First-principles data

Within HISS+SOC, Cd3Be2Se4Te (R3m) is found to have a mean electron effective mass of 0.17 electron masses. AsOF (Cc) (+2% equibiaxial strain in (100)) was studied in TASK, where its mean electron effective mass equals 1.05 electron masses. Within LDA, Be<sub>3</sub>Zn<sub>3</sub>SeTe<sub>5</sub> (P3m1) is found to have a mean electron effective mass of 0.17 electron masses. LiYTi<sub>2</sub>O<sub>6</sub> (R3) was studied in HSE06, where its mean electron effective mass equals 2.69 electron masses. Within PBEsol, Lu<sub>2</sub>ZnPtO<sub>6</sub> (C2/m) (remark: doubtful: two programs disagree under PBEsol) is found to have a mean electron effective mass of 1.03 electron masses. Within PBEsol, ScAl4N5 (Immm) (-2.4% biaxial strain in the (001) plane) is found to have a mean electron effective mass of 0.46 electron masses. Within rev-vdW-DF2, BiS<sub>2</sub> (bismuth disulfide) (C2/m) (+1.6% [001] uniaxial strain, lateral dimensions fixed) is found to have a mean electron effective mass of 0.39 electron masses. Within PBEsol, LaScAl2O6 (P4/mmm) (+1.5% shear strain between [100] and [001]) is found to have a mean electron effective mass of 0.70 electron masses. tetragonal KRb3Li4Te4 (I4mm) (-1.5% biaxial strain in the (001) plane, other dimensions held) was studied in HISS, where its mean electron effective mass equals 0.26 electron masses. Within PBEsol+D3(BJ), Al<sub>3</sub>NO<sub>7</sub> (R3m) (remark: doubtful) is found to have a mean electron effective mass of 6.44 electron masses. Within r2SCAN, V<sub>4</sub>Co<sub>5</sub>Bi<sub>5</sub> (I-4) (using the V<sub>4</sub>Co<sub>5</sub>Sb<sub>5</sub> cell parameters) is found to have a mean electron effective mass of 1.28 electron masses. Within r2SCAN+D3(BJ), MgTiO<sub>3</sub> (magnesium titanate) (P4mm) (remark: doubtful) is found to have a mean electron effective mass of 1.02 electron masses. Mg2SiS4 (P-3m1) (+2% uniaxial strain along [11-20], other dimensions held) was studied in r2SCAN+D3(BJ), where its mean electron effective mass equals 0.34 electron masses. SrAsH (R3m) (+0.75% equibiaxial strain in (0001)) was studied in r2SCAN, where its mean electron effective mass equals 0.38 electron masses. Zn2SeO (P-4m2) was studied in r2SCAN, where its mean electron effective mass equals 0.13 electron masses. alpha-boron (uniaxially strained by +1.6% along [11-20]) was studied in HSE06 (remark: doubtful), where its mean electron effective mass equals 0.65 electron masses. Experiment gives unstrained B (β-rhombohedral, R-3m) an electron mass of 4.5 m_e. Cs2InCl5 (P4/mmm) (-0.5% uniaxial strain along [100]) was studied in PBEsol, where its mean electron effective mass equals 0.61 electron masses. Hg<sub>2</sub>Cd<sub>6</sub>S<sub>7</sub>Se (P3m1) was studied in r2SCAN, where its mean electron effective mass equals 0.10 electron masses. SiN2 (Pa-3) (+1.2% uniaxial strain along [001]) was studied in mBEEF, where its mean electron effective mass equals 0.62 electron masses. LiInGeSe<sub>4</sub> (I-4) was studied in r2SCAN, where its mean electron effective mass equals 0.23 electron masses. Within r2SCAN, Gd2S3-type yttrium oxide (+1.6% equibiaxial strain in (001)) is found to have a mean electron effective mass of 0.74 electron masses. HfPt<sub>2</sub>S<sub>2</sub>Se<sub>4</sub> (Cm) was studied in r2SCAN+rVV10, where its mean electron effective mass equals 0.43 electron masses. C<sub>12</sub>H<sub>4</sub>N<sub>2</sub>Te<sub>2</sub> (P-1) was studied in r2SCAN+D3(BJ), where its mean electron effective mass equals 1.93 electron masses. ZnInSbTe (R3m) was studied in r2SCAN, where its mean electron effective mass equals 0.06 electron masses. Within TASK, Ag<sub>2</sub>MnCl<sub>4</sub> (I-4) is found to have a mean electron effective mass of 0.49 electron masses. MgZn<sub>2</sub>Cl<sub>6</sub> (C2/m) was studied in rVV10, where its mean electron effective mass equals 0.40 electron masses. Within rVV10, C7H5ClO2 (P21) (remark: doubtful: the cell isn't fully relaxed) is found to have a mean electron effective mass of 4.07 electron masses. Within vdW-DF-C09, MgHg2ZnTe4 (I-4) is found to have a mean electron effective mass of 0.06 electron masses. Within r2SCAN, Mg<sub>2</sub>HgZn<sub>2</sub>Se<sub>5</sub> (I-4m2) is found to have a mean electron effective mass of 0.15 electron masses. β-beryllium nitride was studied in r2SCAN, where its mean electron effective mass equals 0.35 electron masses. kesterite Ag<sub>2</sub>ZnSiS<sub>4</sub> was studied in mTASK, where its mean electron effective mass equals 0.27 electron masses. Within PBEsol, SrMg<sub>2</sub>Te<sub>3</sub> (P-3m1) is found to have a mean electron effective mass of 0.27 electron masses.